Calculated properties

MgB₂Se₄ [I-4] / r2SCAN+rVV10 / average volume per atom: 19 Å3/atom
BeAlRhSe4 [Imma] / DFT (r2SCAN) / G-modulus: 52 GPa / tensile modulus: 130 GPa
Mg₅In₆(001) [C2/m] / DFT (r2SCAN) / surface energy: 0.5 J m⁻²
ZrTi₂N₄ [Fd-3m] / r2SCANh / calculated Eg (direct): 1.47 eV / density: 4.97 g/cc / E_hull (compound itself excluded from the hull): 103 meV/atom
ScAlO3 [Pnma], temperature: 300, grain: 20 / DFT (r2SCAN) / r2SCAN BTE lattice thermal conductivity along c at room temperature: 12.78 W/m·K
ZrBeSi [P6₃/mmc] / DFT (r2SCAN) / intrinsic resistivity at 300 K: 15 μΩ cm
WOF4 [I4/m], (301) surface / r2SCAN+U+rVV10 / surface energy: 0.1 J m⁻²
BaNdNbVO6 [P-421m] / r2SCAN, for the best-conducting or the mean polarisation (remark: above a zero of ε1 at 0.82 eV that is too damped to count) / energy ħω_pl of the lowest plasma resonance (highest-conductivity or mean polarisation): 13.35 eV
NaAg₂TaSeS₃(010) [Pmn2₁] / r2SCAN+rVV10 / surface energy: 0.3 J m⁻²
Sr₂In₃GaAs₄(10-10) [P3m1] / DFT (r2SCAN) (remark: may be polar) / surface energy: 0.7 J m⁻²
InSiTe3 [P-31m] / r2SCAN+rVV10 / G-modulus: 16 GPa / tensile modulus: 40 GPa
Ca₂PdV₂O₈ [P2₁/c] / r2SCAN+rVV10 / density: 3.80 g/cc / E_hull (compound itself excluded from the hull): 74 meV/atom / cohesive energy Ec: 5.79 eV atom⁻¹